Computed values

r²SCAN run on InGaZnO₄ (amorphous, quench rate = 270 K/ps), Ga atom (bonded to 4 O; 3.51 Å from the defect) at interstitial H (charge -1; as H on metal; nearest metals Zn at 1.7 Å, In at 1.8 Å, Ga at 3.0 Å, Zn at 3.0 Å and Ga at 3.5 Å) (remark: not checked against measurements; a learned potential made the glass; usually not the lowest form at this charge; without the cell's charged background, about 0.2 eV higher per unit of positive charge; with the core hole its sign may differ) finished: initial-state Ga 1s binding-energy shift (relative to its element's mean in the defect-free film) = -0.21 eV, initial-state Ga 1s binding-energy shift (relative to the same atom without the defect) = -0.15 eV